First-principles data

DFT (r2SCAN) run on Pd₄TiZrHfAs₄ in No. 6, at 300 K (remark: metallic, and in good metals electrons carry most of the heat; the lattice part leaves out scattering by electrons, so may be too high) finished: phonon thermal conductivity in the a direction inside one 100 nm grain = 1.5 W m-1 K-1, κ_L ∥ b (within one 100 nm grain) = 2.0 W m-1 K-1, κ_L ∥ c (within one 100 nm grain) = 1.8 W m-1 K-1
DFT (r2SCAN) run on Rb2Zn3O4 in C2/c, at 300 K finished: phonon thermal conductivity in the a direction inside one 100 nm grain = 1.6 W m-1 K-1, κ_L ∥ b (within one 100 nm grain) = 1.6 W m-1 K-1, κ_L ∥ c (within one 100 nm grain) = 2.3 W m-1 K-1
DFT (r2SCAN) run on ZnK₂F₄ in No. 139, at 300 K finished: phonon thermal conductivity in the a direction inside one 100 nm grain = 2.0 W m-1 K-1, κ_L ∥ b (within one 100 nm grain) = 2.0 W m-1 K-1, κ_L ∥ c (within one 100 nm grain) = 1.3 W m-1 K-1
r2SCAN+rVV10 run on IrSbS₄ in No. 12, at 600 K finished: phonon thermal conductivity in the a direction inside one 100 nm grain = 3.1 W m-1 K-1, κ_L ∥ b (within one 100 nm grain) = 13 W m-1 K-1, κ_L ∥ c (within one 100 nm grain) = 12 W m-1 K-1
DFT (r2SCAN) run on HfBa₂O₄ in No. 139, at 300 K finished: phonon thermal conductivity in the a direction inside one 100 nm grain = 3.7 W m-1 K-1, κ_L ∥ b (within one 100 nm grain) = 3.7 W m-1 K-1, κ_L ∥ c (within one 100 nm grain) = 2.3 W m-1 K-1
r2SCAN+rVV10 run on CrSiTe₃ in No. 148, at 300 K finished: phonon thermal conductivity in the a direction inside one 100 nm grain = 7.7 W m-1 K-1, κ_L ∥ b (within one 100 nm grain) = 7.7 W m-1 K-1, κ_L ∥ c (within one 100 nm grain) = 0.72 W m-1 K-1
DFT (r2SCAN) run on xenotime HoPO₄, at 300 K finished: phonon thermal conductivity in the a direction inside one 100 nm grain = 8.1 W m-1 K-1, κ_L ∥ b (within one 100 nm grain) = 8.1 W m-1 K-1, κ_L ∥ c (within one 100 nm grain) = 9.8 W m-1 K-1
r2SCAN+rVV10 run on ZrSiTe₄ in No. 36, at 600 K finished: phonon thermal conductivity in the a direction inside one 100 nm grain = 3.2 W m-1 K-1, κ_L ∥ b (within one 100 nm grain) = 0.35 W m-1 K-1, κ_L ∥ c (within one 100 nm grain) = 1.0 W m-1 K-1
r2SCAN+rVV10 run on Al₂CuAgTe₄ in No. 121, at 300 K finished: phonon thermal conductivity in the a direction inside one 100 nm grain = 2.5 W m-1 K-1, κ_L ∥ b (within one 100 nm grain) = 2.5 W m-1 K-1, κ_L ∥ c (within one 100 nm grain) = 1.5 W m-1 K-1
r2SCAN+rVV10 run on AmKSe₄ in No. 125, at 300 K finished: phonon thermal conductivity in the a direction inside one 100 nm grain = 1.8 W m-1 K-1, κ_L ∥ b (within one 100 nm grain) = 1.8 W m-1 K-1, κ_L ∥ c (within one 100 nm grain) = 0.61 W m-1 K-1
DFT (r2SCAN) run on CaNaAsO₄ in No. 62, at 300 K finished: phonon thermal conductivity in the a direction inside one 100 nm grain = 2.4 W m-1 K-1, κ_L ∥ b (within one 100 nm grain) = 3.1 W m-1 K-1, κ_L ∥ c (within one 100 nm grain) = 2.9 W m-1 K-1
r2SCAN+rVV10 run on Sn₄CaTe₅ in No. 71, at 300 K finished: phonon thermal conductivity in the a direction inside one 100 nm grain = 1.0 W m-1 K-1, κ_L ∥ b (within one 100 nm grain) = 1.7 W m-1 K-1, κ_L ∥ c (within one 100 nm grain) = 0.82 W m-1 K-1